Computed values

Within HSE06 hybrid DFT, LiCa₂AgCl₆ (space group R3, #146) (+2% biaxial strain in the (0001) plane, other dimensions held) is found to have a computed minimum vertical band gap of 5.246 eV, a directionally averaged hole effective mass (harmonic mean) of 2.685 m0, an elastic strain energy of 3.381 meV/atom and an average in-plane stress (tensile positive) of 1.151 GPa.
Within r2SCAN meta-GGA, VTi5ZrN7 (space group R3m) is found to have an electronic density of states near the Fermi level (within about 0.4 eV) of 0.444 states/eV per atom.
Within AM05, ScZrCoSi₂ (space group C2/m, #12) (remark: doubtful: it includes the strain energy of another functional's geometry) is found to have a ΔEf of -1.0 eV per atom.
Within DFT (PBEsol), Mn₂SiSe₄ (space group I4̄2m, #121) is found to have a computed minimum vertical band gap of 1.576 eV.